With Ziman's formula (on r²SCAN's electron-phonon coupling, with PBEsol's spin-orbit correction), we obtain for ScLuTe2 (space group P-3m1) (spin-orbit: if heavy) a temperature coefficient of the phonon-limited resistivity at room temperature (r2SCAN, with any spin-orbit correction) of 0.350 % per K.
Calculations on the (10-14) surface of AlInY (space group P63/mmc) with r2SCAN meta-GGA yield a surface formation energy of 1.0 J/m2.
With anisotropic Eliashberg theory in r²SCAN, we obtain for Sc2NaO3 (space group P-3m1) (spin-orbit: if heavy) a T_c (anisotropic Eliashberg, r2SCAN, any SOC correction included) of 13.2 K.
With r²SCAN+rVV10 with the gap of HSE06, with independent particles, we obtain for Cd3SiAs6 (space group Pnn2) a film extinction coefficient at 365 nm of 1.69 and a real part of the film's complex refractive index at 365 nm of 3.33.
Calculations on NbTiBaKO6 (space group Pmn21) with r2SCAN meta-GGA yield a theoretical minimum direct band gap of 2.68 eV.
With r²SCAN+rVV10, we obtain for ZnCd4Se5 (space group R3m) a net magnetic moment μ of 0.0 Bohr magnetons per atom.
Calculations on Ca2CoTeO6 (space group P21/c) with Boltzmann equation in r²SCAN+U yield a relative contribution of phonon coherences to the lattice thermal conductivity at room temperature (BTE, r2SCAN+U) of 9.33 % and an average frequency-normalised phonon broadening at room temperature from r2SCAN+U Boltzmann transport calculations of 2.09 %.
With r2SCAN meta-GGA, we obtain for TaNb2B3O12 (space group I41/amd) a B_0 of 286 GPa.
Calculations on Mn2MgCaO4 (space group Cmmm) with derived from displacements and Berry phases for the dielectric response (r²SCAN) yield a mean polar phonon frequency of 222 cm-1.
With r²SCAN+rVV10, we obtain for half-Heusler RhScTe a theoretical energy band gap of 0.9 eV.
Calculations on Eu2HoTaO6 (space group P21/c) with r2SCAN meta-GGA (remark: 4f moments left out) yield a maximum local magnetic moment of 6.65 μ_B, a magnetization of 0.00 T and an energy advantage of parallel spin alignment over the best alternative arrangement of -3 meV per magnetic atom.
Calculations on Al2NiMn2B2 (space group Cmmm) with r2SCAN meta-GGA yield a ΔE_f of -0.5 eV/atom.
Calculations on rhombohedral silver bismuth selenide (space group R-3m) with HSE06 hybrid DFT yield a hole Fermi surface complexity factor (HSE06) of 11.9, a hole mass m_h along the lowest-mass direction with the HSE06 hybrid functional of 0.23 mₑ, a largest principal hole effective mass (HSE06) of 0.27 mₑ, a HSE06 minimum direct VB1–VB2 splitting near the VBM of 0.61 eV, an assured p-type complexity factor at the HSE06 level of 11.8 and an assured valence-band density of states effective mass at the HSE06 level of 1.26 mₑ.
With r²SCAN+U, we obtain for AgVTeO6 (space group Cc) a ΔE_f of -1.4 eV/atom.
Calculations on MgZnSi2N4 (space group P21) (temperature: 300, grain: 20, mass of: Zn, mass: 24.3) with Boltzmann equation in r²SCAN, with Zn's mass set to 24.3 yield an average lattice thermal conductivity at room temperature for a grain size of 20 nm (BTE, r2SCAN, atomic mass of one element modified) of 9.49 W/mK.
With r²SCAN+rVV10, we obtain for SnZnCaP2 (space group P63mc) a net magnetic moment μ of 0.0 Bohr magnetons per atom.
With HSE06 hybrid DFT, we obtain for Sn5O9 (space group P2/m) a theoretical energy band gap of 0.9 eV.
Calculations on Ba3Al2Sb4 (space group C2/c) with HSE06 hybrid DFT yield a theoretical minimum direct band gap of 1.26 eV, a D_calc of 4.85 g/cm^3 and a signed distance to the hull of all other phases (positive above) of 5 meV per atom.
Calculations on NiBi2O4 (space group P4/ncc) (temperature: 600, bands: hse06, carriers: holes, doping: 19) with phonons at Γ and the response to a field (r²SCAN+U) yield an ε_s (AMSET input) of 19.5 and an effective polar-optical-phonon (POP) energy of 42 meV.
With HSE06 hybrid DFT, we obtain for NbI4 (space group Cmc21) a theoretical minimum direct band gap of 1.01 eV.
With r²SCAN+rVV10, we obtain for the (0 1 -1) surface of NaKSb2Se4 (space group P-1) a surface formation energy of 0.3 J/m2.
Calculations on MoTaCuO6 (space group P21) with HSE06, on the structure from r²SCAN yield an ion-clamped dielectric constant from the HSE06 hybrid functional of 6.61.
With r2SCAN meta-GGA, we obtain for In3GeO6 (space group Ia-3) a cell volume per atom of 13 Å³/atom.
Calculations on SnGa3NaP4 (space group P3m1) with HSE06 hybrid DFT yield a theoretical energy band gap of 1.4 eV.